Co₄InO₈ in C2/m
functional: r2SCAN+U
volume: 10.7 Å³/atom

Ni2CoS6 in C2/m
functional: r2SCAN+rVV10
volume: 16.4 Å³/atom

C₇H₁₀N₂ in P2₁/c
functional: r2SCAN+rVV10
volume: 8.6 Å³/atom

F₆LuRb₃ in C2/m
functional: r²SCAN
volume: 20.5 Å³/atom

As₂K₃O₈Y in P-3m1
functional: r²SCAN
volume: 15.9 Å³/atom

Ni8SiAs2 in C2/m
functional: r²SCAN
volume: 11.4 Å³/atom

KLiMgBr4 in P21/m
functional: r2SCAN+rVV10
volume: 29.4 Å³/atom

Ca₃P₂Zn₄ in P-62m
functional: r²SCAN
volume: 19.2 Å³/atom

Cu₂Li₂NaO₄ in C2/m
functional: r²SCAN
volume: 10.4 Å³/atom

InPd₂Pt₅ in Pbam
functional: r²SCAN
volume: 15.6 Å³/atom

Ir₃YZr₂ in P4/mmm
functional: r²SCAN
volume: 18.7 Å³/atom

MgPd₄Sn₃ in I4/mmm
functional: r²SCAN
volume: 17.6 Å³/atom

AgPdPt in P3m1
functional: r²SCAN
volume: 15.7 Å³/atom

H₈PaSr₂ in Immm
functional: r²SCAN
volume: 11.6 Å³/atom

EuGa₈Rh₂ in Pbam
functional: r²SCAN
volume: 17.2 Å³/atom

BaNbO₆SrZr in F-43m
functional: r²SCAN
volume: 14.0 Å³/atom